First-principles data

[HSE06 + Boltzmann transport with a constant mean free path] A15 triniobium aluminide, structure optimized with r2SCAN (remark: not checked against measurements; the lattice has imaginary phonons at 295 K in one or more functionals): transverse orbital magnetoresistance Δρ/ρ (averaged over three axes, with field times mean free path at 100 T nm) = 4.1 %, transverse orbital magnetoresistance Δρ/ρ (averaged over three axes, with field times mean free path at 1000 T nm) = 77 %, longitudinal orbital magnetoresistance Δρ/ρ (averaged over three axes, with field times mean free path at 100 T nm) = 1.5 %, longitudinal orbital magnetoresistance Δρ/ρ (averaged over three axes, with field times mean free path at 1000 T nm) = 16 %
[PBEsol + Boltzmann transport with a constant mean free path] Ca₃Al₂Si₂ (space group Immm), r2SCAN-optimized geometry with lattice parameters a < b < c (remark: not checked against measurements): transverse orbital magnetoresistance Δρ/ρ (averaged over three axes, with field times mean free path at 100 T nm) = 0.94 %, transverse orbital magnetoresistance Δρ/ρ (averaged over three axes, with field times mean free path at 1000 T nm) = 32 %, longitudinal orbital magnetoresistance Δρ/ρ (averaged over three axes, with field times mean free path at 100 T nm) = 0.60 %, longitudinal orbital magnetoresistance Δρ/ρ (averaged over three axes, with field times mean free path at 1000 T nm) = 17 %
[HSE06 + Boltzmann transport with a constant mean free path] MgNiGe (space group Pnma), r2SCAN structure, axes b < a < c (remark: not checked against measurements): transverse orbital magnetoresistance Δρ/ρ (averaged over three axes, with field times mean free path at 100 T nm) = 1.8 %, transverse orbital magnetoresistance Δρ/ρ (averaged over three axes, with field times mean free path at 1000 T nm) = 39 %, longitudinal orbital magnetoresistance Δρ/ρ (averaged over three axes, with field times mean free path at 100 T nm) = 1.0 %, longitudinal orbital magnetoresistance Δρ/ρ (averaged over three axes, with field times mean free path at 1000 T nm) = 17 %
[r2SCAN + Boltzmann transport with a constant mean free path] B2 IrAl (space group Pm3̄m), structure optimized with r2SCAN (remark: not checked against measurements): transverse orbital magnetoresistance Δρ/ρ (averaged over three axes, with field times mean free path at 100 T nm) = 1.3 %, transverse orbital magnetoresistance Δρ/ρ (averaged over three axes, with field times mean free path at 1000 T nm) = 43 %, longitudinal orbital magnetoresistance Δρ/ρ (averaged over three axes, with field times mean free path at 100 T nm) = 0.16 %, longitudinal orbital magnetoresistance Δρ/ρ (averaged over three axes, with field times mean free path at 1000 T nm) = 2.4 %